compound	theory	remark	result
CO_ad → C_ad + O_ad on the (111) surface of Mo	RPBE//rev-vdW-DF2	-	activation barrier from the adsorbed reactant 0.81 eV; energy of the transition state relative to the gas-phase reactant -0.61 eV
P2* dissociation to 2 P* on Ru(101̄5)	r2SCAN+rVV10//rev-vdW-DF2	the same calculation in rev-vdW-DF2 missed its lab check; the saddle has no imaginary mode on a rigid slab	activation barrier from the adsorbed reactant 0.03 eV